First-principles data

Task: estimate the DFT-r2SCAN result for BaTi2TlO6 [Cm, #8].
Answer: electronic DOS in a window of about ±0.2 eV centered on the Fermi energy 0.446 states/eV per atom

Task: estimate the DFT-r2SCAN result for InCdGaF6 [P312].
Answer: volume per atom 17.0 Å^3/atom

Task: estimate the DFT-PBEsol result for CsCuC2 [P4/mmm, #123].
Answer: elastic tensor component C33 287.7 GPa, elastic tensor component C44 0.77 GPa, median photon energy of the optical transitions 4.381 eV and Poisson's ratio ν_H in the Hill approximation 0.307

Q: What does DFT-r2SCAN give for V3GeN2 [P63/mmc, #194] (remark: doubtful: a missing or small moment may come from starting with too little spin, or none)?
A: The electronic DOS in a window of about ±0.4 eV centered on the Fermi energy is 0.868 states/eV per atom.

Task: estimate the DFT-PBEsol result for PdGe3 [Pmmn, #59].
Answer: heat of formation -0.10 eV per atom

Task: estimate the rev-vdW-DF2 result for alpha-germanium monoselenide.
Answer: effective mass of electrons 0.23 m₀

Q: What does DFT-r2SCAN give for Ta2Nb3Pt [Cmmm, #65]?
A: The elastic Debye temperature θ_D is 285.6 K.

Task: estimate the DFT-r2SCAN result for Co2Ni3Si10 [Immm, #71].
Answer: longest Si–neighbour distance in the first coordination sphere 2.676 Å

Q: What does v2-sregTM give for YCr3Ni2 [P6/mmm, #191]?
A: The electronic DOS in a window of about ±0.2 eV centered on the Fermi energy is 1.421 states/eV per atom.

Task: estimate the DFT-r2SCAN result for EuLiTeF [P4/nmm].
Answer: bulk modulus 43 GPa

Task: estimate the DFT-r2SCAN result for TmMn2Ge2 [I4/mmm, #139] (remark: doubtful).
Answer: volume per atom 18.5 Å^3/atom

Task: estimate the PET-OMat-S (machine-learned potential) result for RbAg2TlSe2 [P-3m1, #164].
Answer: lowest optical phonon frequency at Γ (imaginary shown as negative) 36.83 cm^-1

Task: estimate the DFT-r2SCAN result for NiAgSn6 [R-3, #148].
Answer: electronic DOS in a window of about ±0.2 eV centered on the Fermi energy 0.424 states/eV per atom

Task: estimate the HSEsol result for WTi2S2Se4 [P3m1, #156] (on the lattice of WMo2S2Se4).
Answer: calculated energy gap 0.39 eV

Q: What does DFT-PBEsol give for MgTiN2 [P3m1, #156]?
A: The lowest optical phonon frequency at Γ (imaginary shown as negative) is 128.7 cm^-1.

Q: What does EAM (force field) give for Pt5Ni4Cu [P4/mmm, #123]?
A: The elastic tensor component C44 is 86.64 GPa, the Poisson's ratio ν_H in the Hill approximation is 0.377, the speed of sound (longitudinal, polycrystalline) is 4.136 km s⁻¹, the v_t (polycrystal) is 1.838 km s⁻¹ and the elastic Debye temperature θ_D is 265.0 K.